Calculated properties

Formula & Space group & System & Method & Remark & Ionization energy [eV] \\
\hline
UO2(IO3)2 & P21/c & (001) surface, ending in O over I, half a plane of O and O, from the bulk band edges & r2SCAN & - & 7.2 \\
Cu3Sn(PO4)4 & Pm & (100) surface, ending in 3 O over Cu, from the bulk band edges & HSE06 & - & 8.8 \\
C6H3B3F9K3 & P-1 & (001) surface, ending in F over F and B, from the bulk band edges & HSE06 & - & 7.3 \\
PbSnTe2 & R-3m & (0001) surface, ending in half a plane of Pb over Te, from the bulk band edges & r2SCAN+rVV10 & - & 3.8 \\
PtSnSe & Pca21 & (010) surface, ending in Se over Pt, from the bulk band edges & r2SCAN & - & 5.6 \\
Ca10V3O12(PO4)3F2(10-11) slab & No. 174 & top layer O, then half a plane of Ca, O, O and CaVO, from the bulk band edges & r2SCAN & - & 6.7 \\
Zn2SnSiP4(110) slab & No. 82 & top layer ZnSnP2, then P, from the bulk band edges & r2SCAN & - & 5.4 \\
Sr3SbP(001) slab & No. 62 & top layer 2 Sr, then Sr, from the bulk band edges & HSE06 & - & 3.3 \\
CaMnGe(001) slab & No. 129 & top layer Ca, then Ge, from the bulk band edges & HSE06 & - & 2.4 \\
MnNbF6(100) slab & No. 225 & top layer F, then MnNbF4, from the bulk band edges & r2SCAN+U & - & 4.7 \\
BN & Fmm2 & (010) surface, ending in BN over BN, from the bulk band edges & r2SCAN+rVV10 & - & 5.8 \\
Nd2HgO4 & C2/m & (100) surface, ending in O over O and NdHg, from the bulk band edges & r2SCAN & 4f levels left out & 6.2 \\
CaMgSi2O6 & C2/c & (110) surface, ending in O over Ca, from the bulk band edges & HSE06 & - & 8.4 \\
pyrite-type zinc diselenide(110) slab & - & top layer Se, then Zn2Se2, from the bulk band edges & HSE06 & - & 5.5 \\
La3VO5(OH)3(001) slab & No. 11 & top layer 2 O, then OH3, from the bulk band edges & HSE06 & - & 4.7 \\
Mn2GeO4 & Pnma & (100) surface, ending in Mn over 2 O, from the bulk band edges & r2SCAN+U & - & 4.7 \\
BaSrMnWO6(111) slab & No. 216 & top layer half a plane of Mn, then SrO3, from the bulk band edges & HSE06 & - & 4.1 \\
ZnNi9O10(110) slab & No. 2 & top layer Ni5O5, then ZnNi4O5, from the bulk band edges & r2SCAN+U & - & 5.2 \\
InF2(11-1) slab & No. 15 & top layer half a plane of In, then F, from the bulk band edges & HSE06 & - & 5.8 \\
CaCuF4 & I4/mcm & (100) surface, ending in 2 F over CaCu, from the bulk band edges & HSE06 & - & 9.9 \\
Ca2SbF(110) slab & No. 64 & top layer F, then Ca, from the bulk band edges & HSE06 & - & 3.3 \\
BiGaTeO6(0001) slab & No. 149 & top layer half a plane of Bi, then 3 O, from the bulk band edges & HSE06 & - & 5.8 \\
Ba(N3)2 & P21/m & (011) surface, ending in 4 N over N, from the bulk band edges & HSE06 & - & 6.8 \\
alumotantite (aluminum orthotantalate) & - & (110) face, top layer O, then Al, from the bulk band edges & HSE06 & - & 8.6 \\